DFT results

Formula, System, Method, Remark, ΔE‡ relative to the separated reactants [eV], Surface reaction barrier starting from the adsorbed state [eV], "Reaction energy to the adsorbed products, relative to the separated reactants [eV]", Reaction energy from the separated reactants to the separated products [eV]
amorphous SiO2 film surface with an areal OH density of 4.1/nm², "reaction O-[C3H9Si]* + HfCp(OMe)3 → O-Hf(C5H5)(OMe)2* + [C3H9Si]OMe (HfCp(OMe)3 = (cyclopentadienyl)trimethoxohafnium) at a full inhibitor layer of (dimethylamino)trimethylsilane (bound by SiMe3(NMe2) + H* → SiC3H9* + C2H7N; 2.8 per nm²), slab cell with a surface area of 1.45 nm²", optB88-vdW//r2SCAN+rVV10, not checked against measurements; one patch of a glass that a learned potential made; the slab has a lower form, 0.65, 1.62, -0.49, -0.02